Calculated properties

The reaction Ru(dmbd)(CO)3 → Ru(dmbd)(CO)2* + CO* (dissociative adsorption; dmbd = 2,3-dimethylbutadiene) on Ru(0001) with O adatoms occupying one in four hcp hollows in a (2×2) array (1.01 nm² supercell) was studied in transition-state theory on RPBE//r2SCAN+rVV10 (remark: r2SCAN+rVV10 missed its lab check on barriers), where its base-10 logarithm of the rate constant (s⁻¹) at 100 °C, with the adsorbed state as the initial state equals 5.8, its base-10 logarithm of the rate constant (s⁻¹) at 200 °C, with the adsorbed state as the initial state equals 7.5, its base-10 logarithm of the rate constant (s⁻¹) at 300 °C, with the adsorbed state as the initial state equals 8.6 and its base-10 logarithm of the rate constant (s⁻¹) at 400 °C, with the adsorbed state as the initial state equals 9.4.

Diffusion of interstitial magnesium in alpha-quartz SiO$_{2}$ in P3$_{2}$21 (path: the lowest for long-range travel along one line, charge +2) was studied in DFT-HSE06 (remark: not checked against measurements), where its migration energy equals 0.07 eV, its migration volume (positive if pressure raises the barrier) equals 3.8 Å^3, its rate of change of the diffusion barrier with equibiaxial tensile strain in the (001) plane equals 2 meV/%, its lowest (signed) strain coefficient of the migration energy among orientations, under uniaxial tension along [100] equals -14 meV/% and its max. dE_m/dε over orientations (uniaxial stress ∥ [100], tensile ε > 0) equals 12 meV/%.